Simulation summary

Formula  Space group  System  Functional  Conduction band minimum below the vacuum level [eV]
CuHPO4  R-3  (10-11) surface, ending in Cu over HO4, from the bulk band edges  DFT (r2SCAN)  5.85
MnFe3O5  Cmcm  (001) surface, ending in MnO over O, from the bulk band edges  hybrid DFT (HSE06)  3.40
Bi14 Mo5 O36  C2, monoclinic  (100) face, O-terminated, with Bi, O and MoO2 beneath, from the bulk band edges  hybrid DFT (HSE06)  3.47
double perovskite Ba2MnMoO6  -  (110) face, terminated by 2 O, with Ba2MnMoO2 beneath, from the bulk band edges  hybrid DFT (HSE06)  3.28
C4H14Br4N2Pb  P-1, triclinic  (001) face, terminated by half a plane of Pb, with 2 Br beneath, from the bulk band edges  r2SCAN+rVV10  2.50
LiNO3  R-3c  (10-11) surface, ending in half a plane of LiO2 over NO, from the bulk band edges  DFT (r2SCAN)  4.06
ordered Ge0.125Si0.875  P-43m, cubic  (110) face, terminated by 4 Si, with GeSi3 beneath, from the bulk band edges  hybrid DFT (HSE06)  4.47
SrYAgTe3  Cmcm  (010) surface, ending in Sr over 2 Te, from the bulk band edges  r2SCAN+rVV10  2.37